transition-state theory on PBE0-D3(BJ) gives the gas-phase reaction InCl2(NEt2) → InHCl2 + EtN=CHMe (remark: not checked against measurements) a log10 of the high-pressure-limit rate constant in s⁻¹ at 200 °C of -3.1, a log10 of the high-pressure-limit rate constant in s⁻¹ at 300 °C of -0.3 and a log10 of the high-pressure-limit rate constant in s⁻¹ at 400 °C of 1.7.